Simulation summary

Crystal  Case  Theory  Remark  Result
Al(CH₃)₂Cl* → Al(CH₃)₂* + Cl* on Al/Ni-terminated NiAl(110) with 3.0 EtCp/nm² preadsorbed  lateral cell area: 1.64 nm²  r2SCAN+rVV10//rev-vdW-DF2  the same calculation in rev-vdW-DF2 missed its lab check on clean surfaces' barriers; getting through the layer probably has a higher barrier  apparent activation energy relative to the gas-phase reactant 0.03 eV
reaction Si₂Cl₆* → 2 SiCl₃* on Co/Si-terminated CoSi(100) precovered with 2.6 CH₂CHCH₂ per nm²  lateral cell area: 1.17 nm²  RPBE//rev-vdW-DF2  -  apparent activation energy relative to the gas-phase reactant 2.57 eV; ΔE_a,app (covered − clean), with gas-phase reference states 1.96 eV
the reaction N2H4* → NH2NH* + H* on Ir(211) precovered with 1.6 (MeCp) per nm²  1.82 nm² cell  rev-vdW-DF2  this method missed its lab check on clean surfaces' barriers; any barrier to entering the layer is left out  apparent activation energy relative to the gas-phase reactant -1.09 eV
step Ru(acac)2(CO)₂* → Ru(acac)2(CO)* + CO* on the (0001) face of ruthenium precovered by 5.0 O atoms per nm²  1.59 nm² cell, acac: acetylacetonate  rev-vdW-DF2  this method missed its lab check on clean surfaces' barriers; any barrier to entering the layer is left out  apparent activation energy relative to the gas-phase reactant -2.28 eV